GaPt4Ni3(001) surface (space group I4/mmm, No. 139); r2SCAN; E_vac − EF: 4.5 eV
InTi4N(20-1) surface (space group C2/m, No. 12); r2SCAN; E_vac − EF: 4.2 eV
KCd2Sb2 (space group P4/nmm), (101) surface; r2SCAN+rVV10; E_vac − EF: 3.2 eV
La4SiO2(010) surface (space group Cmcm, No. 63); r2SCAN; E_vac − EF: 2.6 eV